Rh(CH3C(O)CHC(CH2)O)(CO)2 adsorbed on Rh(111) / rev-vdW-DF2 / shortest rhodium-rhodium bond from adsorbate to surface 2.52 Å / closest C(ads)–Rh(surf) contact 1.94 Å / closest O(ads)–Rh(surf) contact 2.19 Å / largest C-C bond length inside the adsorbate 1.50 Å / longest Rh–O bond in the adsorbed species 2.25 Å / longest C–O bond in the adsorbed species 1.32 Å